Compound, Theory, Remark, Result
the gas-phase reaction TaCl2(NH2)3 → TaCl(NH2)3 + Cl, PBE0-D3(BJ), -, bond strength as the dissociation enthalpy at T = 298 K 409.9 kJ/mol; entropy change of the reaction at 298 K and 1 bar 155 J/(mol K)
gas-phase reaction CdI → Cd + I, ωB97M(2)//PBE0-D3(BJ), -, bond strength as the dissociation enthalpy at T = 298 K 99.2 kJ/mol
the gas-phase reaction AsH2(NMe2) → AsH2 + NMe2, ωB97M-V//PBE0-D3(BJ), not checked against measurements, bond strength as the dissociation enthalpy at T = 298 K 221.9 kJ/mol; Gibbs energy change on reaction at 298 K and 1 bar 171 kJ/mol; Gibbs energy change on reaction at 500 K and 1 bar 136 kJ/mol; Gibbs energy change on reaction at 700 K and 1 bar 103 kJ/mol
gas-phase reaction TeH(CF3) → TeH + CF3, r2SCAN-D4//PBE0-D3(BJ), spin-orbit coupling is treated only roughly, bond strength as the dissociation enthalpy at T = 298 K 197.2 kJ/mol
gas-phase reaction SnCl3(OEt) → SnCl2(OEt) + Cl, ωB97M-V//PBE0-D3(BJ), -, bond strength as the dissociation enthalpy at T = 298 K 353.4 kJ/mol; Gibbs energy change on reaction at 298 K and 1 bar 312 kJ/mol; Gibbs energy change on reaction at 500 K and 1 bar 283 kJ/mol; Gibbs energy change on reaction at 700 K and 1 bar 254 kJ/mol
gas-phase reaction SOCl2 → SCl2 + O, ωB97M(2)//PBE0-D3(BJ), not checked against measurements, bond strength as the dissociation enthalpy at T = 298 K 424.4 kJ/mol
the gas-phase reaction TiPh(NMe2)3 → Ti(NMe2)3 + Ph, CCSD(T)//PBE0-D3(BJ), not checked against measurements, bond strength as the dissociation enthalpy at T = 298 K 338.5 kJ/mol
the gas-phase reaction Al(NMe2)3 → Al(NMe2)2 + NMe2, CCSD(T)//PBE0-D3(BJ), not checked against measurements, bond strength as the dissociation enthalpy at T = 298 K 390.0 kJ/mol
gas-phase reaction Co(MeCp)(CO)2 → Co(MeCp)(CO) + CO, PBE0-D3(BJ), this method missed its lab check, bond strength as the dissociation enthalpy at T = 298 K 139.4 kJ/mol; entropy change of the reaction at 298 K and 1 bar 171 J/(mol K)
gas-phase reaction SnMe2F2 → SnMeF2 + Me, CCSD(T)//PBE0-D3(BJ), -, bond strength as the dissociation enthalpy at T = 298 K 293.3 kJ/mol
gas-phase reaction Sn(NEt2)4 → Sn(NEt2)3 + NEt2, r2SCAN-D4//PBE0-D3(BJ), not checked against measurements, bond strength as the dissociation enthalpy at T = 298 K 189.9 kJ/mol
gas-phase reaction Mo(iPr)F5 → MoF5 + iPr, PBE0-D3(BJ), -, bond strength as the dissociation enthalpy at T = 298 K 100.3 kJ/mol; entropy change of the reaction at 298 K and 1 bar 206 J/(mol K)